According to RPBE, Mg at the (221)[1-10] Σ9 STGB of fcc Cu (solute concentration per unit boundary area: 1.3 nm⁻²) (remark: the same calculation in r2SCAN missed its lab check) has a segregation energy from its most stable site in bulk Cu (negative if bound) (most stable site) of -0.27 eV.